First-principles data

α-cristobalite SiO2(101) with a single-silanol density of 4.9 nm⁻², band of the Si-O stretch of OH bonded to Hf and Si (one mode per cell) at the reacting site after the step O-HfCl3* + H2S → O-HfCl2(SH)* + HCl (earlier: HfCl4 binds at O-H and loses Cl as HCl), 1.6 nm² cell / r2SCAN+rVV10 (remark: the product may have lower forms) / bond length averaged over the stretching bonds 1.677 Å / longitudinal interatomic force constant (Cartesian IFC) of the bond 18.5 eV/Å²